DFT results

Compound; Space group; Functional; Nearest neighbours (Sc–Ir) [Å]; Nearest neighbours (Sc–Ru) [Å]; Nearest neighbours (Ti–Ru) [Å]
IrRuScTi; F-43m; r2SCAN; 2.72; 2.72; 2.72